[r2SCAN+U] Li2NbV3O8 (P4332): mass per unit volume = 4.28 g cm⁻³, decomposition energy ΔEd (compound minus competing phases) = 21 meV per atom
[r2SCAN+U+rVV10] Na2V4O9 (P4/n): mass per unit volume = 3.38 g cm⁻³, decomposition energy ΔEd (compound minus competing phases) = 89 meV per atom
[r²SCAN] HfRuOsSi (F-43m): mass per unit volume = 14.08 g cm⁻³, decomposition energy ΔEd (compound minus competing phases) = 77 meV per atom, cohesive energy of the solid = 7.05 eV/atom
[r2SCAN+U] Mn2O3(OH) (P21/m): mass per unit volume = 4.65 g cm⁻³, decomposition energy ΔEd (compound minus competing phases) = 8 meV per atom
[r²SCAN] Cs5BiCrO3 (Cmcm): mass per unit volume = 4.26 g cm⁻³, cohesive energy of the solid = 3.12 eV/atom
[r2SCAN+rVV10] YO(OH) (yttrium oxyhydroxide) (Pmn21): mass per unit volume = 4.72 g cm⁻³, decomposition energy ΔEd (compound minus competing phases) = 33 meV per atom, cohesive energy of the solid = 5.98 eV/atom
[r²SCAN] YbO (ytterbium monoxide) (Fm-3m): mass per unit volume = 11.59 g cm⁻³, cohesive energy of the solid = 5.62 eV/atom, electronic DOS g(EF) = 0.531 per eV per atom
[r²SCAN] CaPtCd2 (Cmcm): mass per unit volume = 8.60 g cm⁻³, decomposition energy ΔEd (compound minus competing phases) = -20 meV per atom, cohesive energy of the solid = 3.10 eV/atom, electronic DOS g(EF) = 0.48 per eV per atom
[r²SCAN] La2Ni2O5 (P4/mmm): mass per unit volume = 7.09 g cm⁻³, decomposition energy ΔEd (compound minus competing phases) = 95 meV per atom, cohesive energy of the solid = 5.96 eV/atom
[GGA-PBE] HfWC2 (R-3m): mass per unit volume = 14.12 g cm⁻³, decomposition energy ΔEd (compound minus competing phases) = 113 meV per atom, cohesive energy of the solid = 8.05 eV/atom, electronic DOS g(EF) = 0.28 per eV per atom
[r²SCAN] Mn3O(CN2)2 (P-3m1): mass per unit volume = 3.90 g cm⁻³, decomposition energy ΔEd (compound minus competing phases) = 31 meV per atom, cohesive energy of the solid = 5.30 eV/atom
[r²SCAN] MoPt5Si (P4/mmm): mass per unit volume = 16.93 g cm⁻³, decomposition energy ΔEd (compound minus competing phases) = 65 meV per atom, cohesive energy of the solid = 5.98 eV/atom, electronic DOS g(EF) = 0.56 per eV per atom
[r²SCAN] Zr2BeAl3 (P63/mmc): mass per unit volume = 4.54 g cm⁻³, decomposition energy ΔEd (compound minus competing phases) = 34 meV per atom, cohesive energy of the solid = 4.82 eV/atom, electronic DOS g(EF) = 0.47 per eV per atom
[GGA-PBE] VMo2C3 (P63/mmc): mass per unit volume = 7.66 g cm⁻³, decomposition energy ΔEd (compound minus competing phases) = 123 meV per atom, cohesive energy of the solid = 7.07 eV/atom, electronic DOS g(EF) = 0.59 per eV per atom
[r2SCAN+U] LiTiVO4 (Imma): mass per unit volume = 3.84 g cm⁻³, decomposition energy ΔEd (compound minus competing phases) = -5 meV per atom
[r²SCAN] NaMn2SbTe (I4mm): mass per unit volume = 4.49 g cm⁻³, decomposition energy ΔEd (compound minus competing phases) = 46 meV per atom, cohesive energy of the solid = 3.00 eV/atom
[r2SCAN+rVV10] YCuSe2 (P3m1): mass per unit volume = 5.66 g cm⁻³, decomposition energy ΔEd (compound minus competing phases) = 14 meV per atom, cohesive energy of the solid = 4.89 eV/atom [expt.: YCuSe2 (trigonal, P-3): density 5.57 g/cm³ (X-ray)]
[GGA-PBE] NpCu2Ge2 (I4/mmm): mass per unit volume = 9.83 g cm⁻³, decomposition energy ΔEd (compound minus competing phases) = -28 meV per atom, cohesive energy of the solid = 4.13 eV/atom, electronic DOS g(EF) = 1.10 per eV per atom
[r²SCAN] PdHgPb (I4/mmm): mass per unit volume = 11.94 g cm⁻³, decomposition energy ΔEd (compound minus competing phases) = 0 meV per atom, cohesive energy of the solid = 2.67 eV/atom, electronic DOS g(EF) = 0.35 per eV per atom
[r2SCAN+rVV10] KMn2Cd2P3 (R-3m): mass per unit volume = 4.41 g cm⁻³, cohesive energy of the solid = 3.06 eV/atom
[r²SCAN] double perovskite LiSr2ReO6 (I4/m): mass per unit volume = 6.33 g cm⁻³, decomposition energy ΔEd (compound minus competing phases) = -25 meV per atom, cohesive energy of the solid = 5.55 eV/atom
[r²SCAN] NaPb2GdTe4 (I4/mmm): mass per unit volume = 6.83 g cm⁻³, decomposition energy ΔEd (compound minus competing phases) = 28 meV per atom, cohesive energy of the solid = 3.48 eV/atom
[r2SCAN+rVV10] AlCrO3 (R32): mass per unit volume = 4.68 g cm⁻³, decomposition energy ΔEd (compound minus competing phases) = 23 meV per atom, cohesive energy of the solid = 6.11 eV/atom
[r²SCAN] Zr2RhIrSn2 (P-4m2): mass per unit volume = 9.28 g cm⁻³, decomposition energy ΔEd (compound minus competing phases) = 29 meV per atom, cohesive energy of the solid = 5.88 eV/atom, electronic DOS g(EF) = 1.58 per eV per atom